Simulation summary

According to HSE06, GaS2 (P-1) has a theoretical monolayer band gap of 2.45 eV.